With PBEsol on HSE06 geometries, we obtain for a C–Sb defect pair (C_i–Sb_Si) in c-Si (charge 0, spin 1/2, about Cs symmetry, nucleus: Si with 1 C at 1.77 Å and 2 Si at 2.29 Å, with the most spin) a spin density integrated over the atom's Voronoi cell of 0.263 electrons.